We ran PBE0@PBE on the (010) surface of CdZn2Se3 [Imm2] (6.2 Å film) and found that its calculated bandgap is 3.24 eV.
We ran PBEsol on the (11-20) surface of PdNi [P-6m2] (5.3 Å film) and found that its average DOS within approximately ±0.2 eV of the Fermi level is 1.706 states/eV per atom, its DOS spin polarization near EF is -75.27 % and its max. atomic spin moment ms is 0.902 μB.